At the r²SCAN+rVV10 level, C6H5NH2 adsorbed on bare Co(0001) (adsorbed as the whole molecule, 1.19 per square nanometre) shows a shortest interfacial C-Co bond, adsorbate C to substrate Co of 2.01 angstrom, a shortest interfacial N-Co bond, adsorbate N to substrate Co of 2.14 angstrom, a largest change in C–C bond distance upon adsorption of 0.056 angstrom and a largest change in C–N bond distance upon adsorption of 0.020 angstrom. According to rev-vdW-DF2, CHOH(ads) on CoAl(110) with Al/Co termination (remark: some starts fell apart, so it may be short-lived) has a nearest-neighbour C_ads–Co_surf distance of 1.92 angstrom, a nearest-neighbour C_ads–Al_surf distance of 2.34 angstrom, a nearest-neighbour O_ads–Al_surf distance of 1.94 angstrom, a d_C–H of the adsorbed species of 1.10 angstrom, a d_C–O of the adsorbed species of 1.56 angstrom and a d_O–H of the adsorbed species of 0.98 angstrom.